First-principles data

r2SCAN+rVV10 run on freestanding (110)-oriented cubic Fm-3m ZrO2 thin film with a thickness of 12 cation layers, bare, held to its symmetry (remark: not checked against measurements; keeps its phase only while its symmetry is held) finished: γ_surf (mean of both faces) = 1.76 J m⁻², energy above the bulk monoclinic (P21/c) polymorph = 471.4 meV per cation, ΔE above the lowest-energy configuration found for the same film = 55 meV per cation, magnitude of the vacuum-level step across the film = 0.00 eV
LDA on rescaled PBEsol geometries run on NiSi2 (553), fluorite structure, unreconstructed, terrace ending in a whole Si-Ni-Si layer, vicinal to (111), third lowest-energy edge termination in PBEsol at midway chemical potentials, whose least coordinated atom is Si with 4 neighbours, with 1 more Si atom per period than the crystal and its terraces would have (remark: not checked against measurements) finished: γ_surf (chemical potentials midway between the pure elements' limits) = 1.54 J m⁻²
LDA on r2SCAN+rVV10 geometries run on isolated slab of 10 cation layers cleaved from bulk rutile TiO2 (P42/mnm) along the (001) plane, at -2% biaxial strain, bare (remark: not checked against measurements) finished: γ_surf (mean of both faces, relative to the equally strained crystal) = 1.60 J m⁻², magnitude of the vacuum-level step across the film = 0.08 eV
LDA on r2SCAN+rVV10 geometries run on self-standing CeO2(110) film of 5 cationic layers derived from the bulk Fm-3m fluorite structure, bare (remark: not checked against measurements) finished: γ_surf (mean of both faces) = 1.36 J m⁻², energy relative to the bulk cubic (fluorite, Fm-3m) phase = 706.7 meV per cation, magnitude of the vacuum-level step across the film = 0.00 eV
r2SCAN on r2SCAN+rVV10 geometries run on t-Hf0.5Zr0.5O2 (101) slab in vacuum (P42/nmc, 5 cation layers), indexed on a 3.6 × 3.6 × 5.2 Å cell, Hf and Zr in alternate planes, with 4 × (O added as a peroxide) on each face per 45 Å² cell (remark: not checked against measurements; it may have no barrier to the lower form; only metastable) finished: γ_surf (mean of both faces, relative to the crystal and free O2 at 0 K) = 2.09 J m⁻², energy above the monoclinic bulk (space group P21/c), with O2 referenced to the free molecule at 0 K = 702.4 meV per cation, oxygen adsorption energy E_ads per adatom in the peroxo configuration, with respect to the clean film and O2 (exothermic if negative) = 0.573 eV, magnitude of the vacuum-level step across the film = 0.46 eV
PBEsol on r2SCAN+rVV10 geometries run on unsupported 8-cation-layer slab model of the (01-12) surface of α-Ga2O3 (corundum, R-3c), indexed on a 5.0 × 5.0 × 13.4 Å cell, with 3 H2O taken up on each face per 27 Å² cell (remark: the same calculation in r2SCAN+rVV10 missed its lab check) finished: γ_surf (mean of both faces, relative to the crystal and free H2O at 0 K) = -0.74 J m⁻², average adsorption energy E_ads per H2O molecule, referenced to the clean slab (negative if favourable) = -1.179 eV
PBEsol on r2SCAN+rVV10 geometries run on 9-cation-layer free-standing (100) slab of NaCl-type AlN (Fm-3m), bare (remark: not checked against measurements) finished: γ_surf (mean of both faces) = 1.51 J m⁻², ΔE vs. bulk WZ (P63mc) = 377.2 meV per cation, energy of the crystal that it was cut from relative to the bulk wurtzite (P63mc) phase = 207.2 meV per cation, magnitude of the vacuum-level step across the film = 0.00 eV
LDA on rescaled PBEsol geometries run on Co (01-16) [P6_3/mmc], unreconstructed, vicinal to (0001) (remark: not checked against measurements) finished: γ_surf = 3.14 J m⁻² [lab value: Co (phase not stated): mean surface energy 2.282 J/m² (high temperature, printed temperature unit doubtful)]
r2SCAN+rVV10 run on Pbcn HfO2 (111) slab in vacuum (8 cation layers), indexed on a 4.9 × 5.7 × 5.2 Å cell, bare (remark: not checked against measurements) finished: γ_surf (mean of both faces) = 1.71 J m⁻², energy above the bulk monoclinic (P21/c) polymorph = 440.8 meV per cation, ΔE_bulk of the parent phase relative to the m-phase (P21/c) = 120.4 meV per cation, magnitude of the vacuum-level step across the film = 0.00 eV
one-shot HSE06 on r2SCAN+rVV10 orbitals and geometries run on free-standing (0001) film of 10 cation layers cut from layered hexagonal (P63/mmc) ZnO, indexed on a 3.4 × 3.4 × 4.4 Å cell, bare (remark: not checked against measurements) finished: γ_surf (mean of both faces) = 0.38 J m⁻², ΔE vs. bulk WZ (P63mc) = 177.9 meV per cation, energy of the crystal that it was cut from relative to the bulk wurtzite (P63mc) phase = 130.2 meV per cation
optB88-vdW//rev-vdW-DF2 run on IrSi [Pnma], (111) surface, outer planes as cut: Si/Ir/Si2/Ir at depths of 0.0/0.2/0.3/0.5 Å, axes: 5.6 × 3.3 × 6.3 Å (remark: not checked against measurements) finished: γ_surf (at mid-range chemical potentials) = 1.73 J m⁻²